DFT results

With HISS, we obtain for an N vacancy with added Cl near the interface of SiO2 on Si3N4 (1.1 Å into the amorphous SiO2 from interface 1) (remark: one site in one model; shallow levels aren't counted) a stable charge state at the CBM of amorphous Si₃N₄ of 0.00 e.